DFT results

| formula | symmetry | measured | theory | result |
|---|---|---|---|---|
| La2HfPt3Ge4 | P-4m2 | - | DFT (r2SCAN) | color coordinate L* 75; CIELAB red-green coordinate a* 1; colour coordinate b* 1; CIE 1976 a,b chroma 2 |
| HfPd5 | Cmmm | - | DFT (r2SCAN) | Hf 5d contribution to N(E_F) in states per eV per Hf atom 0.29; Pd 4d contribution to N(E_F) in states per eV per Pd atom 0.19 |
| Ca2CrO4 | Pna2_1 | - | r2SCAN+U | number of electrons in occupied 3d states per Cr atom 4.0; barycentre of the filled part of the Cr 3d band referenced to the valence band edge E_v -3.68 eV; number of electrons in occupied 2p states per O atom 5.1; barycentre of the filled part of the O 2p band referenced to the valence band edge E_v -3.52 eV |
| YCoAl5 | P4/mmm | - | DFT (r2SCAN) | average Bader volume of Y 15.2 Å³; average Bader volume of Co 30.8 Å³; average Bader volume of Al 14.7 Å³ |
| C7H6N2 | P2_1 | - | r2SCAN+rVV10 shifted to the HSE06 gap | refractive index extrapolated to infinite wavelength 1.86; electronic contribution to the dielectric constant 3.44; refractive index at a wavelength of 589 nm 1.92; long-wavelength birefringence 0.455; Δn(589 nm) 0.517; reciprocal dispersive power 18 |
| La2Rh4GeP3 | P-4m2 | - | DFT (r2SCAN) | Drude plasma energy ħΩ_p 3.63 eV; root-mean-square Fermi velocity 3.96 ×10⁵ m/s; bulk resistivity × electron mean free path 15.6 ×10⁻¹⁶ Ω m²; ħω_p,min 1.94 eV; largest principal plasma frequency 4.23 eV; product of resistivity and electron mean free path along the most favourable axis 11.6 ×10⁻¹⁶ Ω m² |
| Ca2Cu4AgGa3 | P-4m2 | - | DFT (r2SCAN) | real dielectric function ε_1(633 nm) -15; ε_2 at 633 nm 8.9 |
| Sc2Pd9Zn | P4/mmm | - | DFT (r2SCAN) | main component V_zz of the EFG tensor at Sc -0.10 ×10²¹ V/m²; EFG asymmetry parameter η at the Sc site 0.00; abs(C_Q) for Sc 0.533 MHz; frequency of the uppermost Sc NQR line 0.114 MHz; main component V_zz of the EFG tensor at Zn 0.17 ×10²¹ V/m²; EFG asymmetry parameter η at the Zn site 0.00 |
| K2Ag2TiTe4 | C222 | - | r2SCAN+rVV10 | number of electrons in occupied 5s states per Te atom 1.8; barycentre of the filled part of the Te 5s band referenced to the valence band edge E_v -10.96 eV; number of electrons in occupied 5p states per Te atom 4.8; barycentre of the filled part of the Te 5p band referenced to the valence band edge E_v -2.34 eV |
| Tl2Ba2CuO6 | Cmce | Tl2Ba2CuO6 (I4/mmm): density 8.06 g/cm³ | r2SCAN+U | distance to the convex hull 0.0 meV per atom; density ρ 7.88 g/cm³; DFT+SOC formation energy -1.658 eV per atom |
| CaCrAs2O7 | P2_1/c | - | r2SCAN+U shifted to the HSE06 gap | calculated optical absorption onset relative to E_g 0.63 eV; direct absorption onset at α = 10 μm⁻¹ 6.35 eV; α_dir(589 nm) 0.00 per μm; ideal PCE at 0.5 μm absorber thickness (direct transitions only) 2.4 % |
| HgNiPaSe3 | P-1 | - | r2SCAN+rVV10 | number of electrons in occupied 5d states per Hg atom 10; barycentre of the filled part of the Hg 5d band referenced to the valence band edge E_v -5.18 eV; number of electrons in occupied 3d states per Ni atom 8.7; barycentre of the filled part of the Ni 3d band referenced to the valence band edge E_v -1.89 eV; number of electrons in occupied 6d states per Pa atom 2.9; number of electrons in occupied 5f states per Pa atom 1.6 |
| Sr2CoPtN | P4/mmm | - | DFT (r2SCAN) | Sr 4d contribution to N(E_F) in states per eV per Sr atom 0.021; Co 3d contribution to N(E_F) in states per eV per Co atom 0.047; Pt 5d contribution to N(E_F) in states per eV per Pt atom 0.052; N 2p contribution to N(E_F) in states per eV per N atom 0.002 |
| KTl2Cu2F7 | I4/mmm | - | r2SCAN+U | average Bader volume of K 17.4 Å³; average Bader volume of Tl 28.4 Å³; average Bader volume of Cu 8.5 Å³; average Bader volume of F 13.2 Å³ |
| Pd(SO4)2·2H2O | P2_1/c | - | r2SCAN+rVV10 shifted to the HSE06 gap | refractive index extrapolated to infinite wavelength 2.07; electronic contribution to the dielectric constant 4.27; refractive index at a wavelength of 589 nm 2.24; long-wavelength birefringence 0.189; Δn(589 nm) 0.288; reciprocal dispersive power 6.4 |
| C20H15BrO3S | P2_1 | - | r2SCAN+rVV10 shifted to the HSE06 gap | n_b(589 nm) 1.74; index of refraction at 9° to the a-axis for a wavelength of 589 nm 1.84; refractive index at 589 nm for light polarized nearly perpendicular to the ab plane 2.07 |
| MnPa2Se6 | P21/c | - | DFT (r2SCAN) | on-site magnetic moment m_Mn 4.07 μB; on-site magnetic moment m_Pa 0.31 μB |
| BaSr2LaIn4 | R-3m | - | DFT (r2SCAN) | abs(C_Q) for Sr 9.23 MHz; frequency of the uppermost Sr NQR line 1.54 MHz; main component V_zz of the EFG tensor at La -3.70 ×10²¹ V/m²; EFG asymmetry parameter η at the La site 0.00; abs(C_Q) for La 18.4 MHz; frequency of the uppermost La NQR line 3.95 MHz |
| Au8In2Al | Immm | - | DFT (r2SCAN) | calculated band gap in the presence of spin-orbit coupling 0.00 eV |
| Mg5Pd4Pt | P4/mmm | - | DFT (r2SCAN) | DOS at the Fermi level 0.32 per eV per atom |
| Ti2Pd8As | Immm | - | DFT (r2SCAN) | average imaginary part of the interband relative permittivity (800–2500 nm) 30 |
| C4H8N10O4 | P21/c | - | hybrid DFT (HSE06) | calculated lowest direct bandgap 5.14 eV; calculated band gap in the presence of spin-orbit coupling 5.14 eV |
| Ba2Pd3CuGa4 | P-4m2 | - | DFT (r2SCAN) | formation energy -0.58 eV per atom |
| FePdBr5 | C2/c | - | r2SCAN+U+rVV10 shifted to the HSE06 gap | calculated optical absorption onset relative to E_g 0.26 eV; direct absorption onset at α = 10 μm⁻¹ 2.23 eV; α_dir(589 nm) 5.6 per μm; ideal PCE at 0.5 μm absorber thickness (direct transitions only) 24.4 % |
| Sc4Bi2SbTe | P2/m | - | r2SCAN+rVV10 | reflectance at 450 nm 43 %; reflectance at 550 nm 42 %; reflectance at 633 nm 41 %; reflectance at 650 nm 41 % |
| La4MgGa3 | P4/mmm | - | DFT (r2SCAN) | dip position in the reflection spectrum 610 nm; reflectance at the local minimum of the reflection spectrum 57 % |
| TaNb4Ir5 | P4/mmm | - | DFT (r2SCAN) | absorption cross section per unit volume of a small sphere in water from 400 to 700 nm 7.9 μm²/μm³; absorption cross section per unit volume of a small sphere in water from 700 to 1350 nm 7.1 μm²/μm³ |
| NdAgPb | P6_3mc | - | DFT (r2SCAN) | nearest-neighbour Ag–Pb distance 2.89 Å; nearest-neighbour Nd–Ag distance 3.16 Å |
| Ta6NbMo2 | C2/m | - | DFT (r2SCAN) | Drude plasma energy ħΩ_p 5.42 eV; root-mean-square Fermi velocity 4.51 ×10⁵ m/s; bulk resistivity × electron mean free path 8.09 ×10⁻¹⁶ Ω m²; ħω_p,min 4.24 eV; largest principal plasma frequency 6.97 eV; product of resistivity and electron mean free path along the most favourable axis 4.91 ×10⁻¹⁶ Ω m² |
| La4Ni3Al16 | P4/mmm | - | DFT (r2SCAN) | imaginary dielectric function ε_2 (interband only) at 0.5 eV 51; imaginary dielectric function ε_2 (interband only) at 0.75 eV 49; imaginary dielectric function ε_2 (interband only) at 1 eV 33; imaginary dielectric function ε_2 (interband only) at 1.25 eV 31; imaginary dielectric function ε_2 (interband only) at 1.5 eV 32; imaginary dielectric function ε_2 (interband only) at 2 eV 29 |
| Ba3Pt4Zn4 | I-43m | - | DFT (r2SCAN) | imaginary dielectric function ε_2 (interband only) at 0.5 eV 23; imaginary dielectric function ε_2 (interband only) at 0.75 eV 26; imaginary dielectric function ε_2 (interband only) at 1 eV 24; imaginary dielectric function ε_2 (interband only) at 1.25 eV 14; imaginary dielectric function ε_2 (interband only) at 1.5 eV 11; imaginary dielectric function ε_2 (interband only) at 2 eV 18 |
| Sr2PdIn3 | P6_3/mmc | - | DFT (r2SCAN) | Drude plasma energy ħΩ_p 3.92 eV; root-mean-square Fermi velocity 6.05 ×10⁵ m/s; bulk resistivity × electron mean free path 20.5 ×10⁻¹⁶ Ω m²; ħω_p,min 3.44 eV; largest principal plasma frequency 4.14 eV; product of resistivity and electron mean free path along the most favourable axis 19.0 ×10⁻¹⁶ Ω m² |